Calculated properties

bare (100) face of TiN vs. amorphous SiO2 with 4.1 OH per nm², initial uptake of bis(cyclopentadienyl)dimethylhafnium with no inhibitor, p_precursor = 10 Pa; transition-state theory on optB88-vdW//r2SCAN+rVV10 (no better than guessing on published processes) (remark: r2SCAN+rVV10 missed its lab check on sticking probabilities; first steps on ideal surfaces, not a film's selectivity; one patch of a glass that a learned potential made; the limits are for a further step that takes 1 s or no time; the slab has a lower form; this approach missed its lab check on selectivity); log₁₀ of uptake rate on TiN(100) over SiO2 (lower limit, 150 °C): -10.1; log₁₀ of uptake rate on TiN(100) over SiO2 (lower limit, 250 °C): -9.5; log₁₀ of uptake rate on TiN(100) over SiO2 (lower limit, 350 °C): -10.5; upper limit of the base-10 logarithm of the uptake rate on TiN(100) relative to SiO2 at 150 °C: -7.1; upper limit of the base-10 logarithm of the uptake rate on TiN(100) relative to SiO2 at 250 °C: -6.8; upper limit of the base-10 logarithm of the uptake rate on TiN(100) relative to SiO2 at 350 °C: -6.6